Simulation summary

According to HSE06-D3(BJ)//r2SCAN+rVV10 with a CCSD(T) cluster correction, the reaction SiHCl3(g) → SiHCl2* + Cl* (dissociative adsorption) at two bonded surface atoms (bare Ge and bare Ge) on Si(110) surface with its remaining dangling bonds terminated by H (slab model with a 1.25 nm² lateral cell) (remark: not checked against measurements) has a binding energy before reaction (negative if bound) of -0.44 eV and a reaction energy ΔE, separated reactants → product of -1.77 eV.
At the PBEsol on rescaled r2SCAN geometries level, a free-standing 1.17 nm thick (10-10) film of Ru in P63/mmc (10 atomic layers, both faces Ru-terminated and cut 0.78 Å above the next layer, with 8.7 O atoms/nm² adsorbed in an ordered layer on the top face) (remark: functionals differ widely on its moments) shows a highest atom-resolved magnetic moment of 0.14 μB, a minimum local magnetic moment (negative if antiparallel to the largest) of 0.00 μB and a sum of local magnetic moments per 11-atom cell of 0.17 μB.
At the B3LYP-D4/C-PCM level, Ge–Ge bond scission in the Ge model cluster GeHF<sub>2</sub>–GeH<sub>3</sub> by F⁻(aq) (3 added explicit waters, c(etchant) = 1 mol/L, along the associative path) (remark: this method missed its lab check; B3LYP-D4 and ωB97M-V disagree, so the saddle may be misplaced; ωB97M-V's barriers for Ge and SiGe are far above those from measured etch rates) shows a Gibbs free energy at 25 °C of the upper point relative to the lower point (points taken from the ωB97M-V barrier) of 158.0 kJ/mol.
According to hybrid DFT (HSE06), titanium-site vanadium in anatase (titania) (remark: this method missed its lab check) has a most positive stable charge of 1 e and a lowest thermodynamically stable charge state of -1 e.
According to ωB97M-V/SMD//B3LYP-D4, the aqueous cleavage of the Si-O bond of SiF3-OSi(OH)3 (a cluster model of SiO2) by HF2⁻ (3 further explicit waters, etchant at 1 mol/L, associative path) (remark: this method missed its lab check) has a ΔG(TS4) vs. separated reactants (Si–O cleavage, 25 °C) of -29.1 kJ/mol and a relative free energy of the product complex (PC) at 25 °C, with the sum of the isolated reactants set to zero of -57.2 kJ/mol.
At the r2SCAN+rVV10 on r2SCAN geometries level, a-SiOC with 9% C and no H, with a single Ca interstitial (q = +2, mean over supercells) (remark: not checked against measurements; the glass is a bond-switching model) shows an E<sub>m</sub> (10 Å, from lowest-energy site) of 1.59 eV.
At the r2SCAN-D4/SMD//B3LYP-D4 level, the aqueous cleavage of the Si-O bond of Si(OH)2-O in the ring Si(OH)2O(Si(OH)2O)3 (a cluster model of SiO2) by HF (3 further explicit waters, etchant at 1 mol/L, associative path) (remark: this method missed its lab check) shows a Gibbs free energy of activation ΔG‡ at 25 °C for the greatest climb from the reactants or any previously reached minimum of 51.2 kJ/mol and a per-bond log10 TST rate (rate in s⁻¹) for 1 M etchant at T = 25 °C of 3.8.
According to DFT (r2SCAN), oxygen-site tellurium in low quartz (silicon dioxide) (q = 0) has a net atomic charge from Bader analysis for one O atom 3.4 Å from the center of the defect of -1.62 e, a net atomic charge from Bader analysis for one O atom 3.5 Å from the center of the defect of -1.61 e, a net atomic charge from Bader analysis for one Si atom 3.6 Å from the center of the defect of 3.23 e, a net atomic charge from Bader analysis for one O atom 3.8 Å from the center of the defect of -1.62 e, a net atomic charge from Bader analysis for one O atom 4.9 Å from the center of the defect of -1.61 e and a net atomic charge from Bader analysis for one O atom 5.4 Å from the center of the defect of -1.61 e.
At the DFT (r2SCAN) level, cleavage fracture on a (111) plane decorated with Ge_Ag substitutional defects in elemental silver in Fm-3m (3.42 Ge atoms/nm² (1 per 4 primitive surface cells), charge-neutral supercell, cleaved between atomic layers 2.37 Å apart) shows a rigid-body separation energy E<sub>sep</sub> at a crack opening of 2.2 Å of 1.500 J/m^2 and an unrelaxed cleavage energy at full separation of 1.674 J/m^2.
At the PBE0-D3(BJ) level, the gas-phase reaction Al(OiPr)3 → Al(OH)(OiPr)2 + propene (remark: not checked against measurements) shows a single-step enthalpy barrier at 298 K of 253.5 kJ/mol and a ΔS‡ (298 K, 1 bar), one step of 20 J/(mol K).
At the r2SCAN ΔSCF on r2SCAN+rVV10 geometries level, a surface Ir atom (bonded to 9 Ir, and to Al of the adsorbate; level with the adsorbate-free surface's top heavy atom) beside intact adsorbed AlCl3 on bare Ir(111) (coverage 0.98 per nm²) (remark: its lab check passed, but had no case like this) shows an Ir 4f7/2 binding energy (referenced to the Fermi level, calibrated to one measured line) of 60.33 eV, an Ir 4f7/2 core-level shift with respect to the substrate line of -0.48 eV, an initial-state Ir 4f7/2 chemical shift referenced to the substrate signal of -0.62 eV and a ΔBE_final(Ir 4f7/2) vs. substrate peak of 0.14 eV.
At the r2SCAN-D4//ωB97X-D3(BJ) level, the vapor-phase elimination of atomic F from Ta(CF<sub>3</sub>)F<sub>4</sub> to give Ta(CF<sub>3</sub>)F<sub>3</sub> (remark: not checked against measurements) shows a bond dissociation energy at 0 K of 6.11 eV.
At the r2SCAN+rVV10 level, calcium-doped HfO<sub>2</sub>, antipolar orthorhombic phase (Pbca), 6.25% of cation sites doped, 3.12% of oxygen sites vacant as compensation (fully relaxed Hf<sub>30</sub>Ca<sub>2</sub>O<sub>62</sub> supercell, one special quasi-random structure) shows a cell volume per cation of 33.24 Å3.
At the r2SCAN+rVV10 level, the ligand transfer Cl* + Al(CH3)3 → CH3* + AlCl(CH3)2, which hands CH3 to a top Ni atom (originally bonded to 5 Cl) on NiCl<sub>2</sub> (10-14) (periodic surface cell, 1.44 nm² in area) (remark: this method missed its lab check on barriers; a lower path may exist; its electronic state is in doubt; no saddle was found; the product has a lower form) shows an intrinsic activation energy (relative to the adsorbed reactant) of 2.30 eV and an overall barrier height with desorption, max(E<sub>j</sub> − E<sub>i</sub>) for state j after state i of 2.30 eV.
According to ωB97M-V//ωB97X-D3(BJ), bond cleavage in gaseous C<sub>2</sub>F<sub>3</sub>⁻ yielding CF<sub>2</sub>C⁻ and a neutral F atom (parent molecule: trifluorovinyl radical) (remark: not checked against measurements) has a reaction energy for dissociation at 0 K of 4.60 eV.
At the r2SCAN+rVV10 level, one NO molecule in a-SiCN:H (21 at.% H, Si<sub>46</sub>N<sub>32</sub>C<sub>26</sub>H<sub>28</sub>) (at one cell's bottleneck, in a ring of 9 Si, 4 C and 5 N atoms, centred 1.43 Å from the nearest atom of the undisturbed glass, closest contact N to H 1.84 Å, at the transition state) (remark: the glass is a bond-switching model; the search can miss sites where the gas takes an electron or reacts; for the intact gas, which may also react with the glass) shows a highest harmonic frequency from the guest-only partial Hessian of 1920 cm⁻¹, a 2nd highest harmonic normal-mode frequency of the gas species with the glass network fixed of 340 cm⁻¹, a harmonic wavenumber ν̃ of the 3rd highest guest mode in a rigid glass matrix of 300 cm⁻¹, an ω<sub>harm</sub> of the guest (4th highest mode, fixed host) of 250 cm⁻¹ and an ω<sub>harm</sub> of the guest (5th highest mode, fixed host) of 200 cm⁻¹.
At the HSE06 ΔSCF on r2SCAN geometries level, an O atom (neighbours Zn at 1.94 Å (which has 4 O), Zn at 2.10 Å (5 O), In at 2.13 Å (4 O), In at 2.18 Å (5 O); 2.85 Å from the defect) at interstitial H (charge -1; as H on metal; nearest metals In at 1.9 Å, Zn at 1.9 Å, Zn at 3.0 Å, In at 3.1 Å and In at 3.3 Å) in non-crystalline In–Ga–Zn oxide with [In]:[Ga]:[Zn] = 5:1:6 (remark: not checked against measurements; a learned potential made the glass; usually not the lowest form at this charge; without the cell's charged background, about 0.2 eV higher per unit of positive charge) shows an O 1s chemical shift in binding energy, referenced to the average of all O sites in the defect-free film of -0.38 eV.
According to hybrid DFT (HSE06), the O-site N dopant in a-In<sub>2</sub>O<sub>3</sub> (on a threefold O site with In neighbors at 2.09, 2.14 and 2.17 Å in the pristine host, Fermi energy at the conduction band edge, with respect to ½N<sub>2</sub> and ½O<sub>2</sub>) (remark: a learned potential made the glass; not checked against measurements, and a related check on crystals missed; a single hole may be bound too weakly; one site in one model) has a charged-state formation energy (q = 0) of 4.35 eV.
At the r2SCAN with HSE06 band edges level, sulfur-site silicon in cubic cadmium sulphide in F-43m (dopant-favourable growth limit, (Δμ_Si, Δμ_S) = (0, -1.61) eV with respect to the elements) (remark: not checked against measurements) shows a formation energy (E<sub>F</sub> = E<sub>g</sub>/2) of 2.58 eV.
According to r2SCAN+rVV10, the clean MgO(100) surface with an adsorbed Ru_5 cluster (most stable flat-lying geometry) (remark: the flat form isn't level) has a shortest Ru-Ru distance in the cluster of 2.20 Å, a d<sub>min</sub>(O_surf) of 2.09 Å, a total Bader charge of the cluster of -0.63 e, a cluster net spin magnetic moment from Hirshfeld analysis of 5.7 μB and an energy to detach the cluster from the support with its shape held frozen (positive if bound) of 3.92 eV.
At the ωB97M-V/C-PCM//B3LYP-D4 level, the wet-etch step in which HCl in water breaks the Si-O bond of the SiO<sub>2</sub> cluster model Si(OH)<sub>3</sub>-OSiH<sub>3</sub> (with 3 extra water molecules treated explicitly, 1 mol L⁻¹ preassembled etchant, via an associative pathway) (remark: this method missed its lab check) shows a G(reactant complex) − G(separated reactants) at 25 °C of 16.4 kJ/mol, a G(TS1) − ΣG(isolated reactants) at 25 °C (Si–Cl bond formation and 2 H transfers) of 82.4 kJ/mol, a relative free energy of TS2 at 25 °C (Si-O cleavage, separated reactants taken as zero) of 84.4 kJ/mol and a relative free energy of the product complex (PC) at 25 °C, with the sum of the isolated reactants set to zero of 53.9 kJ/mol.
At the HSE06 on r2SCAN+rVV10 geometries level, antipolar o-HfO<sub>2</sub> (Pbca) with 6.25% of cation sites occupied by Sc and 6.25% by Nb (fully relaxed Hf<sub>28</sub>Sc<sub>2</sub>Nb<sub>2</sub>O<sub>64</sub> supercell, one special quasi-random structure) (remark: not checked against measurements) shows a theoretical band gap E<sub>g</sub> (counting any defect levels) of 4.72 eV.
According to ωB97M-V//ωB97X-D3(BJ), the gas-phase dissociation RhH(PF3)3⁻ → Rh(PF3)3 + H⁻ (remark: not checked against measurements) has a reaction energy for dissociation at 0 K of 4.35 eV.
At the PBE0-D3(BJ)//ωB97X-D3(BJ) level, gaseous WHCl4⁺ (singlet, cation of: tetrachlorohydridotungsten) shows an E(triplet) − E(singlet) of 0.69 eV.